r2SCAN molecular dynamics gives one impact of a neutral 35 eV Ar atom on β-phase Si₃N₄(0001), clean and reconstructed (incident along the normal, aimed at a point 0.1 Å from the middle of the widest gap between the top atoms, on a line that passes 0.24 Å from N 1.7 Å below the top and 1.54 Å from Si 1.9 Å below the top, slab at 0 K, depths below the host's highest atom, negative above it) (remark: one trajectory, not a mean) a kinetic energy of the slab (at 48.2 fs) of 9.83 eV, a kinetic energy of the slab (at 90 fs) of 5.00 eV, a kinetic energy of the slab (at 162.4 fs) of 7.45 eV, a kinetic energy of the slab (at 184.4 fs) of 8.71 eV, a kinetic energy of the slab (at 200.2 fs) of 8.25 eV and a kinetic energy of the slab (at 229.6 fs) of 6.40 eV. PBEsol on HSE06 geometries predicts that the (Mg_C + Si_C) complex in carbon [No. 227] (charge -1, spin 1/2, about Cs symmetry, nucleus: Mg with 9 C at 1.80 to 2.22 Å and 1 Si at 2.22 Å, part of the defect, 1.8 Å from the atom with the most spin) (remark: the isotropic part lacks core polarization) has an isotropic ²⁵Mg hyperfine coupling a of 2.25 MHz and an axial ²⁵Mg hyperfine coupling b (A∥ = a + 2b) of -1.94 MHz. transition-state theory with Eckart tunneling on r2SCAN-D4//ωB97X-D3(BJ) gives the gas-phase ligand exchange Rh(MeCp)(chd) + AlCl3 → Rh(chd)Cl + Al(MeCp)Cl2 (chd: 1,3-cyclohexadiene) (remark: not checked against measurements; in ωB97M-V at 300 °C it's limited by the products' separation, so only an upper bound; one step's saddle wasn't found in DFT; overstated, as the saddle lies below the reactants) a log10 of the rate constant in cm³ molecule⁻¹ s⁻¹ (100 °C, high-pressure limit) of -26.8, a log10 of the rate constant in cm³ molecule⁻¹ s⁻¹ (200 °C, high-pressure limit) of -22.9, a log10 of the rate constant in cm³ molecule⁻¹ s⁻¹ (300 °C, high-pressure limit) of -20.4 and a log10 of the rate constant in cm³ molecule⁻¹ s⁻¹ (400 °C, high-pressure limit) of -18.6. RPBE//rev-vdW-DF2 gives loss of one H atom from adsorbed CH₂OH to the surface, forming CHOH* and H*, on Al-terminated NiAl(100) (remark: not checked against measurements) a reaction energy (each species adsorbed separately) of 0.36 eV. transition-state theory on HSE06-D3(BJ)//r2SCAN+rVV10 with a CCSD(T) cluster correction gives the reaction O-Si(NMe2)3* + NH3 → O-Si(NH2)(NMe2)2* + HNMe2 (co-reactant's ligand exchange; following O-H* + Si(NMe2)4 → O-Si(NMe2)3* + HNMe2; the grafted Si is bonded to one O of the surface) on (101)-oriented alpha-cristobalite SiO₂ with a silanol number of 4.9 OH/nm2 (all single silanols) (1.63 nm² cell) (remark: r2SCAN+rVV10 missed its lab check on barriers; a higher saddle may lie on the way) a log10 of the rate of crossing the barrier in s⁻¹ (from the gas at 1 Torr, per free site, 100 °C) of -13.6, a log10 of the rate of crossing the barrier in s⁻¹ (from the gas at 1 Torr, per free site, 200 °C) of -10.6, a log10 of the rate of crossing the barrier in s⁻¹ (from the gas at 1 Torr, per free site, 300 °C) of -8.7, a log10 of the rate of crossing the barrier in s⁻¹ (from the gas at 1 Torr, per free site, 400 °C) of -7.3, a log10 of the rate constant of crossing the barrier in s⁻¹ (from the adsorbed state, 100 °C) of -10.8 and a log10 of the rate constant of crossing the barrier in s⁻¹ (from the adsorbed state, 200 °C) of -6.4. DD-RSH-CAM gives the Fe_Ga defect in luzonite Ga₃AlAs₄ (an ordered alloy) a distance from the Fe atom to its nearest neighbour, As (charge 0) of 2.47 Å, a displacement of the Fe atom from the lattice site (charge 0) of 0.01 Å, a distance from the Fe atom to its nearest neighbour, As (charge -1) of 2.50 Å and a displacement of the Fe atom from the lattice site (charge -1) of 0.00 Å. hybrid DFT (HSE06) gives the (Mg_In + Zr_In) complex in c-indium sesquioxide (in its lowest form at each charge) (remark: not checked against measurements) a relaxation volume (charge +1, Fermi level at the valence band top) of -4.0 Å³ and a relaxation volume (charge +1, Fermi level at the conduction band bottom) of 2.0 Å³. r2SCAN+rVV10 predicts that the reaction HfH* + F* + SiH4(g) → HfH2* + SiH3F(g) at a top Hf atom (originally bonded to 6 F) on HfF₄(-111) surface (1.78 nm² cell) (remark: not checked against measurements) has a reaction energy of the ligand's uptake of 1.01 eV. rev-vdW-DF2 predicts that the reaction Ru(CH2CHCHCH2)(PhEt)* + O* → Ru(CH2CHCHCH)(PhEt)* + OH* on Ru(10-15) precovered with 5.9 O per nm² (1.69 nm² cell, PhEt: ethylbenzene) (remark: the layer rearranges into a higher form than its reference, and a lower one may exist; the search may have missed a lower arrangement of the layer) has a C-H distance in the transition state (breaking bond) of 1.29 Å, a H-O distance in the transition state (forming bond) of 1.40 Å, a magnitude of the transition state's imaginary frequency (rigid slab) of 1101 cm-1, a net Bader charge on the adsorbate in the transition state of -0.86 e and a zero-point correction to the forward barrier of -0.10 eV. hybrid DFT (HSE06) predicts that the As_Al defect in alpha-aluminium oxide (net spin 0 μB at charge +2 and 1 μB at charge +1) (remark: one charge is never the lowest (negative U)) has a mass-weighted displacement ΔQ between the charge states (+2/+1) of 1.66 amu^½ Å and a largest displacement of an atom between the charge states (+2/+1) of 0.17 Å. r2SCAN+rVV10 gives the etch step F2(g) → F (on a further Si) + F (on the site's own Si), with the surface's Ge-Si (the named bond) parted, and Ge-H formed (the first reaction of F2 near the Si-Ge back bond of (*Ge)2(*GeH)SiH) on Si0.5Ge0.5(100)-(2×1), with one H on each dimer atom (near the site: one Ge that starts bonded to Si at 2.39, Si at 2.40, Si at 2.44 and Ge at 2.45 Å, 1.22 nm² cell) (remark: its k-points omit Γ, so the gap may be too wide; one random arrangement of the alloy) a highest occupied level of the slab (before the step, relative to vacuum) of -5.06 eV and a lowest unoccupied level of the slab (before the step, relative to vacuum) of -3.38 eV. rev-vdW-DF2 predicts that an ordered monolayer of the thiol C8H18S (R-SH → RS* + ½ H2, R = octyl) on bare tetragonal W₂N(001), of the β-Mo₂N type (remark: this kind of calculation missed its lab check) has a packing density with the lowest energy per molecule (out of 3.64 and 5.46) of 5.46 molecules/nm². ωB97X-D3(BJ) gives gas-phase ligand exchange between NiHCl and SiH₄ to form NiH₂ and SiH₃Cl (remark: a ground state's spin is unsure) a reaction entropy at 298 K and 1 bar of 1.8 J/(mol K) and a zero-point contribution to the reaction enthalpy of -3.5 kJ/mol. hybrid DFT (HSE06) gives a regular Si-Si bond with added N near the interface of SiO2 on Si(001) (model 3) (1.6 Å into the Si from interface 1) (remark: one site in one model; one charge is only metastable; the defect moves or rebonds away from this site; its rebonding leaves an atom further out short of a bond; this method missed its lab check) a transition level above valence band of Si (+1/0) of 1.29 eV. rev-vdW-DF2 gives the reaction Ir(EtCp)(CO)2* → Ir(EtCp)(CO)* + CO* on Ir(111) precovered with 1.9 (EtCp) per nm² (1.61 nm² cell) (remark: this method missed its lab check on clean surfaces' barriers; an adsorbate's ring lies on the surface, and has nearly left its metal) an activation barrier from the adsorbed reactant of 0.33 eV. PBE0-D3(BJ)//ωB97X-D3(BJ) predicts that the gas-phase dissociative electron attachment e⁻ + La(NH2)(NMe2)2 → La(NMe2)2⁻ + NH2 (remark: not checked against measurements) has a thermochemical threshold energy at 0 K of 3.33 eV. DFT (r2SCAN) gives an additional Rh atom in BPSG containing three B and two P atoms for every 14 Si atoms (charge +3, mean over cells' lowest sites) (remark: the glass is a bond-switching model) a Bader charge of Rh of 1.47 e and a net spin moment of 1 μB. HSE06-D3(BJ)//r2SCAN+rVV10 predicts that the etch step OH(g) → OH (on its neighbour Si and a further Si), with the surface's Si-Si parted (the first reaction of OH• near the Si-Si back bond of (*Si)2Si(OH)2; once the site has reacted with 1 H2O) on Si(111), with one H on each top Si atom (1.15 nm² cell) (remark: not checked against measurements; its electronic state is in doubt) has a reaction energy (from the separated reactants to the product) of -1.68 eV. optB88-vdW//rev-vdW-DF2 gives Si₂H₆* → 2 SiH₃* over Co–Si-terminated CoSi(100) bearing 3.4 CO per nm² (1.17 nm² cell) (remark: the same calculation in rev-vdW-DF2 missed its lab check on clean surfaces' barriers; it may split as it lands) an activation barrier from the adsorbed reactant of 0.53 eV. r2SCAN+rVV10 gives a neutral Al atom on Ge's site in clean Ge(111)-2×2 with adatoms (1.66 nm² cell) a mean length of the Al atom's bonds to the host (in an adatom's place) of 2.58 Å, a mean length of the Al atom's bonds to the host (in the top atomic layer (a site that bears an adatom)) of 2.56 Å, a mean length of the Al atom's bonds to the host (in the top atomic layer (a threefold site)) of 2.44 Å, a mean length of the Al atom's bonds to the host (in the second atomic layer) of 2.48 Å, a mean length of the Al atom's bonds to the host (in the third atomic layer) of 2.43 Å and a mean length of the Al atom's bonds to the host (in the sixth atomic layer) of 2.45 Å. DFT (r2SCAN) predicts that an O atom (bonded to 2 Ga and 1 Zn; 2.45 Å from the defect) at an O vacancy holding one H (charge +1; as H on metal; the missing O was bonded to 2 Ga and 1 Zn; nearest metals Ga at 1.7 Å, Zn at 2.0 Å, Ga at 2.5 Å, Ga at 2.8 Å and Ga at 3.2 Å) in amorphous Ga-Zn-O with Ga:Zn = 5:1 (remark: such values missed their lab check; a learned potential made the glass) has a quadrupole coupling C_Q of ¹⁷O of 6.51 MHz and a field-gradient asymmetry η of 0.20. LAK ΔSCF on r2SCAN geometries predicts that an O atom (neighbours Ga at 1.81 Å (which has 4 O), In at 2.06 Å (5 O), In at 2.11 Å (6 O); 2.13 Å from the defect) at an O vacancy (charge +2; the missing O was bonded to 1 In, 1 Ga and 1 Zn; nearest metals Ga at 2.4 Å, In at 2.5 Å, Zn at 2.6 Å, Ga at 2.8 Å and Zn at 3.3 Å) in reduced-density amorphous InGaZnO₄ (ρ = 5.24 g cm⁻³) (remark: not checked against measurements; a learned potential made the glass; without the cell's charged background, about 0.2 eV higher per unit of positive charge) has a core-level O 1s binding-energy shift (relative to its element's mean in the defect-free film) of 0.64 eV. r2SCAN+rVV10 gives SiF₄ on the fluorinated (111) surface of bixbyite Y₂O₃ carrying 3.1 bridging F atoms per nm² (coverage 0.52 per nm², intact) a deformation energy of the surface of 0.84 eV, a deformation energy of the adsorbate of 3.37 eV, an interaction energy of the deformed adsorbate and surface of -6.44 eV, a nonlocal dispersion term of the adsorption energy of -0.31 eV, a zero-point energy change on adsorption of 0.03 eV and a highest harmonic wavenumber of the adsorbate of 972 cm-1. a mean-field microkinetic model on rev-vdW-DF2 (worse than guessing on published processes) predicts that thermal ALD of Ni on Ni(111) using NiCl₂ and O₂ (doses: 10 Pa for 2 s then 100 Pa for 10 s, with 5 s purges) (remark: this model missed its lab check; the growth of metal is probably false, as such processes give oxides; growth may be false or begin too cold, as the functionals may put it too far downhill; may miss an oxide, with no Hubbard U; saturation is unsure, as dense layers rebuild the surface; no growth of Ni, with solid NiO favoured; growth may be false, as a reactant would probably just condense) has a net Ni growth per cycle (100 °C) of 0.00 atoms/nm² and a net Ni growth per cycle (200 °C) of 0.00 atoms/nm². DD-PBE0 gives interstitial O in amorphous In-Ga-Zn oxide (In:Ga:Zn = 1:1:2) (at a site where it rests at charge 0 as a peroxide ion, with O bonded to Ga at 1.93 Å, Zn at 2.04 Å, and O bonded to Ga at 1.89 Å, Zn at 1.97 Å) (remark: a learned potential made the glass; not checked against measurements, and a related check on crystals missed; one site in one model; includes a lasting rearrangement of the glass) a transition level below conduction band (0/-2) of 1.79 eV and a transition level above valence band (0/-2) of 1.62 eV. r2SCAN+rVV10//rev-vdW-DF2 gives SiH₃SiHSiH₃ on dmap-precovered Ni/Si-terminated NiSi(111) (1.9 dmap/nm²) (1.54 nm² cell, dmap: 1-dimethylamino-2-propoxide) (remark: the same calculation in rev-vdW-DF2 missed its lab check on clean surfaces; the layer has a lower arrangement that the search missed; the clean surface's cell may differ in width) a change in adsorption energy from the clean surface (positive if weaker) of 0.28 eV. hybrid DFT (HSE06) gives the Au_Mo defect in 2H-molybdenum(IV) selenide (remark: spin-orbit coupling matters here, and is left out; less sure for a partly filled d or f shell) a transition level above valence band (+1/0) of 0.24 eV, a transition level below conduction band (+1/0) of 1.18 eV, a transition level above valence band (0/-1) of 0.63 eV and a transition level below conduction band (0/-1) of 0.78 eV. DFT (r2SCAN) predicts that carbon segregated at the Cu(111)∥W(110) coincidence interface (most stable site, one solute atom per 1.11 nm², matched at 10:8 surface cells, rotated by 5.3°, W strained by -0.3% and -2.3%) (remark: an idealized interface, with no sites tried inside the W) has a shortest C-Cu distance from the solute of 1.93 Å, a shortest C-W distance from the solute of 2.05 Å, a Bader charge of the C solute of -1.40 e and a Voronoi volume of the C solute of 8.4 Å³. HSE06 (partly with r2SCAN force constants) + T-matrix and Boltzmann transport gives the Nᵢ defect in zinc(II) oxide (charge +1, 2 unpaired electrons, no free-carrier scattering, 1e20 defects/cm³, averaged over directions) (remark: the same calculation in r2SCAN missed its lab check on dopants that give free carriers; the defect's scattering is probably a little low; leaves out scattering by the defect's spin or reorientation; from a small supercell, whose images affect the defect strongly) a lattice thermal conductivity at 300 K (free paths limited by boundaries to 20 nm) of 9.15 W/(m K), a lattice thermal conductivity at 300 K (free paths limited by boundaries to 100 nm) of 16.9 W/(m K) and a lattice thermal conductivity at 300 K (free paths limited by boundaries to 1000 nm) of 28.2 W/(m K). r2SCAN+rVV10 gives one Ar atom in silicon-rich hydrogenated amorphous silicon nitride (SiN:H) with 13% H (modelled as Si52N56H16) (at one cell's lowest site, centred 2.57 Å from the nearest atom of the undisturbed glass, closest contact Ar to H 2.66 Å, at rest) (remark: the glass is a bond-switching model) a harmonic wavenumber of the guest with the glass held still (highest mode) of 120 cm-1, a harmonic wavenumber of the guest with the glass held still (2nd highest mode) of 80 cm-1 and a harmonic wavenumber of the guest with the glass held still (3rd highest mode) of 70 cm-1. optB88-vdW//rev-vdW-DF2 predicts that the reaction TiCpCl3* → TiCpCl2* + Cl* on Si-terminated C54-TiSi2(111) precovered with 3.3 (Cp) per nm² (1.82 nm² cell) (remark: the same calculation in rev-vdW-DF2 missed its lab check on clean surfaces' barriers; only an estimate, as no saddle converged; the clean surface's cell may differ in width; it binds differently on the clean surface) has an energy of the transition state less that on the clean surface, both relative to the gas of 0.46 eV. DFT (r2SCAN) predicts that Hf₀.₇₅Zr₀.₂₅O₂:Gd (Pca2₁, 12.5% cation-site substitution, 3.12% of O sites vacant for charge balance) (stress-free, one quasi-random Hf21Zr7Gd4O62 cell) (remark: not checked against measurements) has a mean optical permittivity of 4.66.